Computed values

[r2SCAN] KTl2InBr4 [P2/m], -2.4% biaxial strain parallel to (100): length of lattice vector a = 8.372 Å, lattice parameter b = 4.584 Å, c lattice constant = 7.963 Å, theoretical density = 5.051 g cm⁻³, mean nearest-neighbour distance = 3.295 Å, d_min(Br–first shell) = 3.277 Å
[HSE12s+SOC] CuAl2Se3I [Cm]: calculated band gap = 2.53 eV
[SevenNet-0+D3(BJ) (machine-learned potential)] Zr2N2O [I4/mmm] (remark: without LO-TO splitting): top zone-centre optical mode = 683 cm^-1
[PBEsol] MgYNO [Pmc2_1]: ΔEf = -2.18 eV/atom
[HSE06] GePb2Si2C4Sn [P1], +0.5% uniaxial strain along [001] (remark: without LO-TO splitting): top zone-centre optical mode = 742 cm^-1
[WC] GaBr2I [P6_3/mmc]: atomic volume = 39.3 Å^3/atom
[r2SCAN] BaSrZnP2 [Cmc2_1]: calculated band gap = 0.94 eV
[HSE06] MgTiFe4 [F-43m] (remark: doubtful): average DOS within approximately ±0.2 eV of the Fermi level = 0.570 states/eV per atom, spin polarization near EF = -59.28 %, maximum atom-resolved spin moment = 2.774 Bohr magnetons
[PBEsol] Cs2Na3LiBiAs [Pm] (remark: doubtful: differences from other cells or methods may come from unequal k-meshes, smearings or other settings): minimum optical phonon frequency ω_min at the Γ point (imaginary modes negative) = 27.99 cm^-1
[PBEsol] AuGeAs [R3m] (remark: doubtful): relative permittivity εr (electronic contribution, averaged over directions) = 14.09, n∞ (orientational average) = 3.753
[HSE06] Ta3Sn [Pm-3n], (001) plane strained biaxially by -3.6%, remaining dimensions unchanged: calculated band gap = 0.00 eV; vs experimental value: unstrained Ta3Sn (A15, Pm-3n): band gap = 0 eV (a metal, no gap)
[r2SCAN] GaGeBi [R-3m]: theoretical density = 6.708 g cm⁻³, mean nearest-neighbour distance = 2.580 Å, length of lattice vector a = 4.325 Å, c lattice constant = 32.20 Å, ⟨dNN⟩ (Bi site, 4-fold coordination) = 2.720 Å